Calculated properties

1. silver bismuth telluride (R-3m): HSEsol formation energy from the elements -0.2 eV/atom
2. GeReTa (Ima2), compare: mixture: GGA-PBEsol V_PBEsol 15.40 Å3/atom, energy of formation ΔEf (GGA-PBEsol) -0.225 eV/atom